According to r2SCAN meta-GGA, the Na2Ir2O7(100) surface (I41md, no. 109) has a surface energy of 1.0 J/m2.

According to r2SCAN meta-GGA, the Ti8ON4(201) surface (P-4m2, no. 115) has a surface energy of 2.0 J/m2.

According to r2SCAN meta-GGA, the ScHf3O6(221) surface (Cmm2, no. 35) has a surface energy of 1.6 J/m2.

According to r2SCAN meta-GGA, the SrCu9Al4(11-23) surface (R3c, no. 161) has a surface energy of 1.4 J/m2.

At the r2SCAN meta-GGA level, the (10-14) surface of BiSc(BO3)2 (R-3) shows a surface energy of 0.6 J/m2.

At the r2SCAN meta-GGA level, the GdCu5In(11-26) surface (R-3m, no. 166) shows a surface energy of 1.4 J/m2.

At the r2SCAN meta-GGA level, the Ni7O8(101) surface (Cmmm, no. 65) shows a surface energy of 1.1 J/m2.

At the r2SCAN meta-GGA level, the (201) surface of Zr3Ru2OsB3 (P2/m) shows a surface energy of 2.9 J/m2.

According to r2SCAN meta-GGA, the Cd3Sb2O6(110) surface (Pbam, no. 55) has a surface energy of 0.4 J/m2.

According to r2SCAN+rVV10, the Na5WSbSe8(001) surface (P-4, no. 81) (remark: may be polar) has a surface energy of 0.4 J/m2.

At the r2SCAN meta-GGA level, the lithium ditungstate(010) surface (P-1, no. 2) shows a surface energy of 0.4 J/m2.

According to r2SCAN meta-GGA, the La2Co5Ga2(10-17) surface (R-3m, no. 166) has a surface energy of 1.3 J/m2.

At the r2SCAN meta-GGA level, the Zr2VAl3(103) surface (P4/mmm, no. 123) shows a surface energy of 1.6 J/m2.

According to r2SCAN meta-GGA, the pentavanadium octasulfide(10-12) surface (P63/mmc, no. 194) has a surface energy of 0.8 J/m2.

According to r2SCAN+rVV10, the (021) surface of KCuTeO5 (P21/m) has a surface energy of 0.7 J/m2.

According to r2SCAN meta-GGA, the AlNbN2(20-21) surface (P63/mmc, no. 194) (remark: may be polar) has a surface energy of 2.6 J/m2.

At the r2SCAN+rVV10 level, the Ir8As8Te3Se5(100) surface (P1, no. 1) shows a surface energy of 1.1 J/m2.

At the r2SCAN meta-GGA level, the Sr2BeTiO5(051) surface (Imma, no. 74) shows a surface energy of 1.0 J/m2.

According to r2SCAN+U+rVV10, a (001) slab of Cu3O2(O2) (P-1, no. 2) has a surface energy of 1.1 J/m2.

According to r2SCAN meta-GGA, the Mo3As(210) surface (Pm-3n, no. 223) has a surface energy of 1.7 J/m2.

At the r2SCAN+rVV10 level, the Mg30SnTe32(221) surface (P-43m, no. 215) shows a surface energy of 0.6 J/m2.

At the r2SCAN+rVV10 level, the Cu2Hg2CdBe3Al2Te10(041) surface (C2, no. 5) shows a surface energy of 0.5 J/m2.

At the r2SCAN+rVV10 level, the (311) surface of Bi3SbSe4S4 (Cm) shows a surface energy of 0.5 J/m2.

At the r2SCAN meta-GGA level, the calcium titanate(10-14) surface (R3c, no. 161) shows a surface energy of 1.3 J/m2.

According to r2SCAN+U, the Cu2Ti3Ta2O13(401) surface (C2/c, no. 15) has a surface energy of 1.2 J/m2.

According to r2SCAN meta-GGA, the Ba3Cu2Sc2O5Te2(001) surface (I4/mmm, no. 139) has a surface energy of 0.7 J/m2.

At the r2SCAN+rVV10 level, the Zn2AlSbTe2(110) surface (Cc, no. 9) shows a surface energy of 0.6 J/m2.

According to r2SCAN meta-GGA, the L12 Mn3Ge(221) surface (Pm-3m, no. 221) has a surface energy of 1.5 J/m2.

At the r2SCAN+rVV10 level, the (111) surface of Mg2SnSiP4 (P1) shows a surface energy of 0.9 J/m2.

According to r2SCAN meta-GGA, the LuZn3As3(0001) surface (P-3m1, no. 164) has a surface energy of 0.2 J/m2.

According to r2SCAN meta-GGA, the Sr2P7Br(110) surface (P213, no. 198) has a surface energy of 0.3 J/m2.

At the r2SCAN+rVV10 level, a (114) slab of powellite (calcium molybdate) shows a surface energy of 0.8 J/m2.